DFT results

Compound & Space group & System & Functional & Remark & Top optical phonon [cm⁻¹] \\
\hline
Fe-Pt-Pd compound FePtPd$_2$ & P3m1 & - & EAM (force field) & without LO-TO splitting & 254 \\
Li-Mg-Ru-Zn compound Li$_3$MgRu$_4$Zn$_4$ & Cm & - & GGA-PBEsol & without LO-TO splitting & 525 \\
Sc3Ag2In & P4/mmm & - & GGA-PBEsol & without LO-TO splitting & 217 \\
MoMnIrGe (molybdenum manganese iridium germanide) & F-43m & - & GGA-PBEsol & doubtful; without LO-TO splitting & 242 \\
Na$_2$Nb$_2$Se$_3$S & P3m1 & - & GGA-PBEsol & without LO-TO splitting & 386 \\
CrFeSi$_2$ (chromium iron silicide) & Fm-3m & - & PET-OMat-S (machine-learned potential) & without LO-TO splitting & 315 \\
Zr-Bi compound ZrBi & P2$_1$3 & - & HSE & without LO-TO splitting & 187 \\
Al$_5$P$_4$As & R-3m & - & MACE-MPA-0 (machine-learned potential) & without LO-TO splitting & 288 \\
Sr-Mn-Ga compound SrMnGa & P4/nmm & - & GGA-PBEsol & without LO-TO splitting & 224 \\
TiNb2MoO6 & R3 & - & MACE-MPA-0 (machine-learned potential) & doubtful: it relaxed to a cell whose proportions differ from the given one's by over 8%; without LO-TO splitting & 619 \\
C$_8$H$_4$N$_2$Se$_2$ & P2$_1$/c & pressurized to 1.5 GPa & MACE-MPA-0+D3(BJ) (machine-learned potential) & without LO-TO splitting & 3152 \\
PbZnOTe & P63mc & - & MACE-MPA-0 (machine-learned potential) & without LO-TO splitting & 457 \\